First-principles data

Formula	Functional	Remark	Em(B_i) along [310] [eV]	Em(B_i) along [-130] [eV]
B diffusion along the Σ5 (001) twist grain boundary in bcc Mo	RPBE	the same calculation in r2SCAN missed its lab check	1.77	1.77